formula, space group, case, functional, density of states within about 0.4 eV of the Fermi energy [states/eV per atom]
Sc2Cu2Bi, #127, "neutral V_Bi center, supercell size: 30 atoms", vdW-DF-cx, 0.667